DFT results

At the PBEsol level, AuGeTe4 in C2/m (+2.4% biaxial strain in the (010) plane) shows a lattice parameter a of 12.93 Å, a unit cell dimension b of 4.072 Å, a lattice constant c of 7.255 Å, a density of 8.140 g cm⁻³, a mean nearest-neighbor separation of 2.825 Å and a distance from tellurium to the closest atom in its first coordination shell of 2.778 Å.
At the HSE06 level, NbRhNi2 in P4/mmm shows an elastic tensor component C13 of 171.2 GPa, an elastic tensor component C33 of 363.7 GPa, an elastic tensor component C44 of 142.0 GPa, a Poisson's ratio (Hill) of 0.289, an aggregate compressional wave velocity VP of 6.330 km/s and an isotropic aggregate VS of 3.448 km/s.
According to r2SCAN, tetragonal Al3MnRh2 in P4/mmm has a theoretical bandgap of 0.00 eV.
At the HSE06 level, rhombohedral AuC4Cs3N4 in R3c shows a theoretical bandgap of 5.47 eV.
At the r2SCAN level, tetragonal CeFeGe3 in I4mm (5 GPa) shows a mean atomic volume of 17.2 Å³/atom.
At the HSE06 level, tetragonal AsRh2SiSr in I4mm shows a mean atomic volume of 18.1 Å³/atom.
At the Stillinger-Weber (force field) level, rhombohedral S2Se2TeZn5 in R3m (+3% biaxial strain parallel to (10-10)) shows an elastic strain energy of 17.61 meV per atom and a direction-averaged in-plane stress σip (positive for tension) of 3.940 GPa.
According to HSE06, Sn4Si3C in P3m1 (+1.5% biaxial strain in the (0001) plane) has a mean atomic volume of 24.8 Å³/atom.
At the r2SCAN level, cubic Ag3NaSe4Zr in P-43m (remark: without LO-TO splitting) shows a highest phonon wavenumber at q = 0 (without LO–TO splitting) of 269 cm-1.
According to HSE06, cubic CoMo in Pm-3m (remark: not the ground state; without LO-TO splitting) has a highest phonon wavenumber at q = 0 (without LO–TO splitting) of 258 cm-1.
According to PET-OMAD-S (machine-learned potential), monoclinic Cu3GaIn2Te6 in Cm has a mean atomic volume of 28.7 Å³/atom.
According to PBEsol, GaAl3P3Sb in Cm (-2% uniaxial strain along [010]) (remark: without LO-TO splitting) has a highest phonon wavenumber at q = 0 (without LO–TO splitting) of 423 cm-1.